r2SCAN+rVV10 gives the band of the bend of OH bonded to Al and Si (one mode per cell) at the reacting site after the step O-SiMe3* + AlMe2(OiPr) → O-AlMe(OiPr)* + SiMe4 (earlier: SiMe3(NMe2) binds at O-H and loses NMe2 as HNMe2) on α-cristobalite SiO2(101) slab bearing 4.9 single silanols (≡Si-OH) per square nanometer of surface (1.6 nm² cell) (remark: the product may have lower forms) a band composition (share of the assigned motion) of 59 %.